Computed values

formula & symmetry & case & functional & average nearest-neighbor distance [angstrom] & average distance from the Pd site to its first coordination shell [angstrom] \\
\hline
LaPd5 & F-43m & on the lattice of LaCu5 & r2SCAN & 2.664 & 2.712 \\